1. ZrTi3O8 (C222): GGA-PBE CBM effective mass 0.69 m_0
2. SnGe3SSe3 (Pm), neutral missing Sn atom, 32-atom supercell, referenced to the pure elements: DFT-LDA (remark: doubtful: it includes the strain energy of another functional's geometry) E_form 2.11 eV
3. Hf3Nb5N8 (Pmm2), N-site As (site 2 of 4), substituted fraction x = 1/16: MACE-MPA-0 (machine-learned potential) substitutional energy 5.18 eV
4. InGaAl4N6 (R3): HSE06@PBE calculated band-gap energy 3.70 eV
5. PbC2O4 (P-1), sheet, 1 layer: GGA-PBE VBM depth below vacuum 5.84 eV
6. cubic perovskite CsCaCl3 (Pm-3m): PBE+D3(BJ) calculated largest gap near EF 5.464 eV, calculated energy of the lowest unoccupied state relative to the highest occupied state 5.464 eV
7. RuRh (R-3m), neutral missing Ru atom, 32-atom cell, Rh-rich growth conditions: GGA-PBEsol E_form 2.30 eV
8. NaCrSe2 (R-3m), Cr-site Mg, dopant: Mg, 25%: GGA-PBEsol (remark: doubtful: the moment doesn't fit the electron count, so bands are partly filled on this k-mesh) net spin magnetization integrated over the cell 8.249 μ_B, max. atomic spin moment ms 2.866 μ_B
9. TiNbO4 (P21/c): MACE-MPA-0 (machine-learned potential) cell volume per atom 11.6 Å³/atom
10. GeSi5N8 (Pm), neutral missing N atom (site 6 of 8), supercell size: 28 atoms: GGA-PBE (remark: doubtful) net spin magnetization integrated over the cell 0.500 μ_B, max. atomic spin moment ms 0.050 μ_B
11. TiTaGeSi3 (C2), (100) surface, 8.4 Å slab: GGA-PBEsol vacuum work function 4.40 eV
12. WMo4 (Fmmm), (010) surface, 8.9 Å slab: GGA-PBEsol electronic density of states near the Fermi level (within about 0.2 eV) 0.912 states/eV per atom